DFT results

Within r2SCAN, Pu2Zn3Ga (space group R-3m) is found to have a density of states within about 0.4 eV of the Fermi level of 1.154 states/eV per atom, a spin polarisation near the Fermi level of 62.22 %, a largest spin moment on one atom of 5.172 μB and an energy of mixing from PuZn2 and PuGa2 in the Fd-3m structure of -22.12 meV/atom.